First-principles data

Formula & Symmetry & Case & Theory & Remark & Formation energy [eV] \\
\hline
Mo$_{3}$NiRu$_{2}$ & P$\bar{6}$m2 & neutral Ru monovacancy, 54-atom cell, from the pure elements & DFT-LDA & doubtful: it includes the strain energy of another functional's geometry & 3.31 \\